{"formula": "InGaZnO₄ (amorphous, quench rate = 3 K/ps)", "case": "O atom (neighbours Zn at 1.85 Å (which has 4 O), Ga at 1.91 Å (5 O), In at 2.21 Å (6 O); 2.18 Å from the defect) at an O vacancy holding one H (charge +1; as H on metal; the missing O was bonded to 1 In, 1 Ga and 2 Zn; nearest metals Ga at 1.9 Å, Zn at 2.1 Å, Zn at 2.5 Å, In at 2.6 Å and Ga at 3.5 Å)", "xc": "HSE06 on r2SCAN geometries", "remark": "such values missed their lab check; a learned potential made the glass", "¹⁷O quadrupolar coupling constant C_Q [MHz]": -2.55, "asymmetry parameter of the nuclear quadrupole interaction": 0.48}